LDA run on an 8-layer stack of WS2 in AbA BcB CaC AbA BcB CaC AbA BcB stacking, sites lettered from the bottom, anions in capitals (remark: not checked against measurements) finished: out-of-plane distance between the interfacial atomic planes of layers 1 and 2 from the bottom = 2.937 Å, out-of-plane distance between the interfacial atomic planes of layers 2 and 3 from the bottom = 2.939 Å, out-of-plane distance between the interfacial atomic planes of layers 3 and 4 from the bottom = 2.938 Å, out-of-plane distance between the interfacial atomic planes of layers 4 and 5 from the bottom = 2.937 Å, out-of-plane distance between the interfacial atomic planes of layers 5 and 6 from the bottom = 2.938 Å, out-of-plane distance between the interfacial atomic planes of layers 6 and 7 from the bottom = 2.939 Å
HSE06 run on ZnGaInO₄ in P2/m, tungsten-vacancy pair (W_In–V_Zn), Ga and Zn ordered in rows, charge +2, spin 1/2, on the In site with 6 O at a mean 2.19 Å, about C1 symmetry, nucleus: Ga with 5 O at 1.87 to 2.18 Å, 1.87 Å from the atom with the most spin (remark: not fully relaxed; the isotropic part lacks core polarization) finished: ⁶⁹Ga isotropic hyperfine coupling = -102 MHz, anisotropic part (A∥ − a_iso)/2 of the ⁶⁹Ga hyperfine interaction = -0.72 MHz